Computed values

Within r2SCAN meta-GGA, Na2 O4 Ti1 Zn1 (space group I-4) is found to have a hole effective mass in the ab plane of 2.7 m_0 and a hole mass parallel to the c-axis of 15 m_0.
Within r2SCAN meta-GGA, Cd2 O6 Sb1 Tm1 (space group R3) is found to have a hole effective mass in the ab plane of 3.1 m_0 and a hole mass parallel to the c-axis of 4.0 m_0.
Within r²SCAN+U, Ni1 O6 Se2 (space group P21/c) is found to have an effective hole mass along a direction tilted 19° from the normal to the b–c plane of 1.9 m_0, a m*_h,b of 3.0 m_0 and a hole band mass in a direction inclined at 19° to [001] of 5.3 m_0.
C6H5N3 (space group P21/m) was studied in r²SCAN+rVV10, where its hole effective mass along a equals 3.8 m_0, its m*_h,b equals 15 m_0 and its out-of-plane hole effective mass (⊥ ab) equals 16 m_0.